Simulation summary

At the ωB97M-V//ωB97X-D3(BJ) level, the gas-phase dissociation WOCl4(py)⁺ → WOCl3(py) + Cl⁺ (py: pyridine) (remark: not checked against measurements) shows a dissociation energy at 0 K of 5.87 eV.

According to r2SCAN ΔSCF on r2SCAN+rVV10 geometries, a surface Zn atom (bonded to 3 O, and to I of the adsorbate; 1.4 Å below the adsorbate-free surface's top heavy atom) beside the adsorbed product of the step O-H* + SnI4 → O-SnI3* + HI on hydroxyl-covered wurtzite-type ZnO(0001) bearing 5.6 bridge-bonded OH groups per square nanometer (at a coverage of 0.92/nm²) (remark: its lab check passed, but had no case like this; the slab has an unscreened polarization field; the slab's own field lowers the top's lines by roughly 0.2 eV against the substrate's; the product may have lower forms) has a Zn 2p3/2 relative binding energy (substrate line set to zero) of 0.29 eV and a Zn 2p3/2 XPS shift due to initial-state effects, measured from the substrate's own peak of 0.46 eV.

At the r2SCAN+rVV10//rev-vdW-DF2 level, CH3N(CH3)CH2CH2NCH2 adsorbed on Al-terminated Ni2Al3(10-11) (remark: the same calculation in rev-vdW-DF2 missed its lab check) shows an adsorption energy ΔE_ads (exothermic negative) of -3.34 eV and a formation energy w.r.t. CH4(g) + NH3(g) + H2(g) of 3.64 eV.

At the r2SCAN meta-GGA level, Ru substituting for Ti at the coincidence interface of C54 TiSi2(001) with Si-terminated 3C-SiC(111) (substituting for Ti 1.2 Å from the interface plane, one solute atom per 0.59 nm², matched at 3:7 surface cells, rotated by 10.7°, SiC strained by 1.6% and 1%, with a the shortest axis and c the longest) (remark: not checked against measurements; an idealized interface, with no sites tried inside the SiC) shows a solute binding energy relative to a substitutional site in bulk TiSi2, negative if bound of -0.90 eV.

According to r2SCAN meta-GGA, an unsupported 1.11-nm-thick nanosheet with (001) faces, made of NiSi (nickel silicide) (Pnma, orthorhombic) (atomic layers: 16, termination: Si on Ni (both surfaces), as-cut outer layer spacing: 0.59 Å, adsorbate: H (ordered, top surface), coverage: 5.9 atoms/nm², temperature: 300 K, current direction: [010]) (remark: not checked against measurements) has a ballistic conductance per unit width at E − EF = -0.2 eV of 7.63 G₀/nm, a ballistic conductance per unit width at E − EF = -0.1 eV of 7.65 G₀/nm, a ballistic conductance per unit width at E − EF = +0.1 eV of 7.47 G₀/nm and a ballistic conductance per unit width at E − EF = +0.2 eV of 6.78 G₀/nm.

At the RPBE//rev-vdW-DF2 level, SiH4 adsorbed on Ir(111) precovered with 2.5 Me-amd per nm² (1.61 nm² cell, Me-amd: N,N'-dimethylacetamidinate) (remark: the same calculation in rev-vdW-DF2 missed its lab check on clean surfaces; a pose with a barely broken bond is lower; an adsorbed state may be short-lived; only a state on top of the layer, and a chemisorbed one may have been missed; it may split as it lands) shows an adsorption energy ΔE_ads (exothermic negative) of 0.23 eV.

At the HSE06 on r2SCAN geometries level, an O atom (bonded to 2 In and 1 Ga; 3.93 Å from the defect) at an O vacancy holding two H (charge +2; as one H on metal and a hydroxyl; the missing O was bonded to 3 Ga; nearest metals Ga at 1.9 Å, Ga at 2.0 Å, Ga at 2.4 Å, In at 3.3 Å and Ga at 3.3 Å) in amorphous ternary oxide containing indium and gallium in a mole ratio of 1 to 1 (remark: such values missed their lab check; a learned potential made the glass) shows a C_Q (e²qQ/h) of ¹⁷O of 6.13 MHz.

According to r2SCAN on HSE06 geometries, a complex of Ca substituting for Ga and Cl substituting for O in monoclinic Ga2O3 (charge +2, spin 1, on the Ga site with 4 O at a mean 1.84 Å and the O site with 3 Ga at a mean 1.91 Å, about C1 symmetry, nucleus: Cl with 2 Ga at 2.36 Å and 1 Ca at 2.60 Å, part of the defect, 3.13 Å from the atom with the most spin) (remark: the isotropic part lacks core polarization; in a test radical the isotropic part was over 25% off the all-electron value) has an isotropic hyperfine parameter A_iso of chlorine-35 of 0.09 MHz and an anisotropic ³⁵Cl hyperfine parameter b (A∥ = a + 2b) of 0.75 MHz.

At the rev-vdW-DF2 level, an adsorbed Br atom on the Al-terminated Al3Ta(110) surface precovered with 2.9 I atoms/nm² (surface cell area 1.4 nm²) (remark: this method missed its lab check on clean surfaces) shows an adsorption energy ΔE_ads (exothermic negative) of -3.20 eV and a ΔΔE_ads vs. clean surface (positive = weaker binding) of 0.22 eV.

At the RPBE//rev-vdW-DF2 level, the reaction Ni(tmeda)Cl2* → NiCl2* + tmeda* on Al/Ni-terminated NiAl(110) precovered with 6.1 Cl per nm² (1.64 nm² cell, tmeda: tetramethylethylenediamine) (remark: the barrier may be too high, as the path starts above the reactants' lowest state; the search may have missed a lower arrangement of the layer; the path may rise further; any barrier to entering the layer is left out; only an estimate, as no saddle converged; may be bound too weakly, as this method favours another spin) shows an ETS relative to the gas-phase reactant of 1.43 eV.

At the LC-ωPBE-D3(BJ)/SMD//B3LYP-D4 level, the breaking of the Si-P bond of SiF3-PH2 by H2O in water, with SiF3-PH2 as a cluster model of P-doped silicon (model with 3 extra explicit waters, reacting associatively in pure water) (remark: this method missed its lab check; the change with temperature is unreliable) shows a log₁₀(k_TST/s⁻¹) per bond (pure H₂O, 80 °C) of 6.8 and a log₁₀(k_TST/s⁻¹) per bond (pure H₂O, 160 °C) of 6.3.

According to r2SCAN meta-GGA, an Nb atom inserted into amorphous Ta50Si20N30 (atom relaxed after insertion at the largest voids, unweighted mean over sites) (remark: this method missed its lab check; a learned potential made the glass; an estimate, as the glass settled further at some sites; single hops understate the barrier to diffusion) has an insertion energy at the transition state of the easiest hop, with respect to bulk Nb of 1.78 eV.

According to B3LYP-D4/C-PCM, the second transition state in the aqueous cleavage of the Zr-N bond of ZrF3-NH2 (a cluster model of the oxidised surface of a nitride of Zr) by HF (3 further explicit waters, etchant at 1 mol/L, a path on which the metal first binds the new group; at this point: Zr-N breaks) has a Zr(central)–N(leaving) bond length of 3.066 angstrom and a magnitude of the imaginary frequency ν‡ of 154 cm⁻¹.

At the PBEsol on HSE06 geometries level, Mn substituting for Ti in rutile O2Ti (P42/mnm, tetragonal) (charge -2, spin 5/2, about D2h symmetry, nucleus: Mn with 6 O at 2.07 to 2.11 Å, part of the defect and with the most spin) (remark: not checked against measurements) shows a ⁵⁵Mn NQCC (eQV_zz/h) of 12.5 MHz.

At the LAK + defect scattering theory level, a complex of a N interstitial and a vanadium vacancy defect in Al-V compound Al3V (I4/mmm, tetragonal) (TiAl3 prototype, Pearson symbol tI8) (remark: not checked against measurements; only the initial slope, as a whole at.% may add far less) shows an average residual resistivity per at.% over crystal directions, dilute limit of 180 μΩ cm per at.%.

According to ωB97M-V/SMD//B3LYP-D4 with no outer waters, the aqueous conversion of [Mn(C10H12N2O8)(H2O)]²⁻ (pentagonal bipyramidal, sextet, ligand bound by 2 amine N and 4 carboxyl O) to [Mn(C10H12N2O8)(H2O)2]²⁻ (capped octahedral, sextet, ligand bound by 2 amine N and 3 carboxyl O) (balanced by liquid water; ligand, in any protonation state: ethylenediaminetetraacetate) (remark: not checked against measurements) has a standard Gibbs energy difference (products − reactants) at 25 °C of 27.8 kJ mol⁻¹.